DFT results

Within optB86b-vdW, WPtS3Se (space group Cm, monoclinic) is found to have a density of states within about 0.2 eV of the Fermi level of 0.526 states/eV per atom.
Within r2SCAN-L, NbSnPtS6 (space group P3m1, trigonal) is found to have a density of states within about 0.2 eV of the Fermi level of 0.273 states/eV per atom.
Within LDA, MoTa3 (space group Immm) (at 8 GPa) is found to have a density of states within about 0.2 eV of the Fermi level of 0.874 states/eV per atom and a mean Fermi velocity of 5.197 10⁵ m/s.
Within HSE06, WRuAl2 (space group Amm2, orthorhombic) (keeping the WRuIr2 lattice) is found to have a density of states within about 0.2 eV of the Fermi level of 0.566 states/eV per atom.
Ba5Ga (space group P4/mmm, tetragonal) was studied in r²SCAN, where its density of states within about 0.2 eV of the Fermi level equals 1.410 states/eV per atom, its Drude plasma energy (mean over directions) equals 2.134 eV, its Drude plasma energy (in the basal plane) equals 2.293 eV, its Drude plasma energy (along c) equals 1.773 eV, its resistivity times mean free path, ρλ (mean over directions) equals 29.62 10⁻¹⁶ Ω m² and its resistivity times mean free path, ρλ (in the basal plane) equals 25.44 10⁻¹⁶ Ω m².
V2Pt (space group Fmmm, orthorhombic) was studied in HSE06, where its density of states within about 0.2 eV of the Fermi level equals 0.815 states/eV per atom and its mean Fermi velocity equals 4.233 10⁵ m/s.
Zr2NbMo5 (space group C2/m, monoclinic) (keeping the Ti2NbMo5 lattice) was studied in optB86b-vdW, where its density of states within about 0.2 eV of the Fermi level equals 0.809 states/eV per atom.
Within PBEsol, Ge4C (space group C2/m, monoclinic) is found to have a density of states within about 0.2 eV of the Fermi level of 0.074 states/eV per atom, a shear modulus (Hill average) of 65.16 GPa, a Young's modulus (Hill average) of 158.2 GPa, a Poisson's ratio (Hill average) of 0.214, a Vickers hardness (empirical estimate) of 9.840 GPa and a longitudinal speed of sound in a polycrystal of 5.655 km/s.
Within PBEsol+SOC, Ag4SnSb (space group P4/mmm) (remark: doubtful) is found to have a density of states within about 0.2 eV of the Fermi level of 0.329 states/eV per atom.
Within r²SCAN, TaTiB4 (space group P6/mmm) is found to have a density of states within about 0.2 eV of the Fermi level of 0.224 states/eV per atom, a Drude plasma energy (mean over directions) of 7.123 eV, a Drude plasma energy (in the basal plane) of 7.102 eV, a Drude plasma energy (along c) of 7.164 eV, a resistivity times mean free path, ρλ (mean over directions) of 8.570 10⁻¹⁶ Ω m² and a resistivity times mean free path, ρλ (in the basal plane) of 8.663 10⁻¹⁶ Ω m².
ordered SrMgSi0.5Ge0.5 (space group P4mm, tetragonal) was studied in WC, where its density of states within about 0.2 eV of the Fermi level equals 0.102 states/eV per atom.
IrPd3Cu4 (space group P4/mmm, tetragonal) (keeping the IrPd3Zn4 lattice) was studied in BLYP, where its density of states within about 0.2 eV of the Fermi level equals 1.181 states/eV per atom.
Within r²SCAN, Sc2RuCo (space group Fm-3m) is found to have a density of states within about 0.2 eV of the Fermi level of 0.514 states/eV per atom, a mean Fermi velocity of 6.222 10⁵ m/s, a Drude plasma energy (mean over directions) of 5.996 eV and a resistivity times mean free path, ρλ (mean over directions) of 8.971 10⁻¹⁶ Ω m².
BaInGa2Ge (space group Imm2, orthorhombic) was studied in PBEsol, where its density of states within about 0.2 eV of the Fermi level equals 0.305 states/eV per atom, its shear modulus (Hill average) equals 24.74 GPa, its Young's modulus (Hill average) equals 63.80 GPa, its Drude plasma energy (mean over directions) equals 4.463 eV, its resistivity times mean free path, ρλ (mean over directions) equals 21.98 10⁻¹⁶ Ω m² and its Poisson's ratio (Hill average) equals 0.289.
WFe2Ni (space group P4/mmm, tetragonal) was studied in r2SCAN+SOC, where its density of states within about 0.2 eV of the Fermi level equals 0.523 states/eV per atom, its largest spin moment on one atom equals 1.725 μB and its largest orbital moment on one atom, in size equals 0.056 μB.
Within r²SCAN, CaAg2Sn (space group Fm-3m, cubic) is found to have a density of states within about 0.2 eV of the Fermi level of 0.208 states/eV per atom, a Drude plasma energy (mean over directions) of 4.828 eV and a resistivity times mean free path, ρλ (mean over directions) of 20.63 10⁻¹⁶ Ω m².
YCo2SiAs (space group I4mm, tetragonal) was studied in rev-vdW-DF2, where its density of states within about 0.2 eV of the Fermi level equals 0.696 states/eV per atom, its spin polarisation near the Fermi level equals 29.58 % and its largest spin moment on one atom equals 0.429 μB.
Within WC, NiAl3 (space group Pmmm) is found to have a density of states within about 0.2 eV of the Fermi level of 0.421 states/eV per atom.
La2FeZnO6 (space group R-3, rhombohedral) (at 20 GPa) was studied in PBEsol, where its density of states within about 0.2 eV of the Fermi level equals 0.502 states/eV per atom, its spin polarisation near the Fermi level equals -100 % and its largest spin moment on one atom equals 1.580 μB.
Within r²SCAN, BaAg2Sn3 (space group P6/mmm) is found to have a density of states within about 0.2 eV of the Fermi level of 0.413 states/eV per atom, a shear modulus (Hill average) of 12.90 GPa, a Young's modulus (Hill average) of 35.77 GPa, an elastic constant C11 of 63.43 GPa, an elastic constant C12 of 42.91 GPa and an elastic constant C13 of 40.54 GPa.
ScPtPdIn (space group F-43m) (-2.4% biaxial strain in the (111) plane) was studied in LDA, where its density of states within about 0.2 eV of the Fermi level equals 0.473 states/eV per atom and its mean Fermi velocity equals 6.587 10⁵ m/s.
Within rev-vdW-DF2, Ta8MnMo (space group P-1, triclinic) (at 5 GPa) is found to have a density of states within about 0.2 eV of the Fermi level of 0.888 states/eV per atom.
Pd3IrGeSi3 (space group R3, rhombohedral) was studied in N12, where its density of states within about 0.2 eV of the Fermi level equals 0.353 states/eV per atom.
Within LDA, Si4CGe3 (space group Amm2) (at 6 GPa) is found to have a density of states within about 0.2 eV of the Fermi level of 0.075 states/eV per atom.